CdZnS2 [P-4m2], neutral Cd vacancy, 32-atom cell, from the pure elements
functional: r2SCAN+D4
formation energy E_f: 4.34 eV